Calculated properties

Formula  Case  Functional  Remark  Result
(101) face of alpha-cristobalite SiO2 carrying 4.9 hydroxyls per square nanometre as single silanols  O atom (in C10H24N3O3W; bonded to 2 O) of the adsorbed product of the step O-W(NtBu)2(NMe2)* + O3 → O-W(NtBu)2(NMeCH2-OOOH)* (earlier: W(NtBu)2(NMe2)2 binds at O-H and loses NMe2 as HNMe2), areal coverage of 0.61 per square nanometer  r2SCAN on r2SCAN+rVV10 geometries  the product may have lower forms  Bader charge of O (ground state) -0.05 e
OH-terminated m-HfO2(-111) (terminal OH: 2.3 nm⁻², bridging OH: 2.3 nm⁻²)  Cl atom (bonded to Si, and to Hf of the surface; Cl-Si 2.30 Å, Cl-surface Hf 2.69 Å) of intact adsorbed SiMeCl3, areal coverage of 0.76 per square nanometer  PBEsol ΔSCF on r2SCAN+rVV10 geometries  its lab check passed, but had no case like this; at best metastable, as a reacted form is lower  core-level Cl 2p3/2 binding energy (from the vacuum level of the adsorbate-free surface, calibrated to one measured line) 204.03 eV